First-principles data

Compound	Case	Method	Remark	Average magnitude of C_Q = e²qQ/h for ¹⁷O across 22 sites [MHz]	Smallest absolute ¹⁷O quadrupole coupling constant C_Q among 22 sites [MHz]	Largest absolute ¹⁷O quadrupole coupling constant C_Q among 22 sites [MHz]	¹⁷O NQCC (C_Q) magnitude scatter (1σ, N = 22 sites) [MHz]	Mean abs(C_Q) of ¹⁷O bonded to 1 In and 2 Ga (3 sites) [MHz]	Size of the quadrupole coupling C_Q of ¹⁷O (mean over the 3 sites where it's bonded to 1 In, 1 Ga and 1 Zn) [MHz]
amorphous InGaZnO4 (cooled at 270 K/ps)	O atom (of those within 4 Å) whose 1s level changes most at an O vacancy holding one H (charge -1; with two electrons trapped on metals)	r2SCAN	such values missed their lab check; a learned potential made the glass; most sites may ionize in a larger cell; some sites aren't minima in HSE06; most sites include a lasting rearrangement of the glass; most sites are probably less stable than at charge +1	4.04	2.15	5.94	1.13	4.25	4.33